Calculated properties

PBE+D4 run on LiBr, sheet, +0.8% biaxial strain in its plane finished: CBM depth below vacuum = 1.93 eV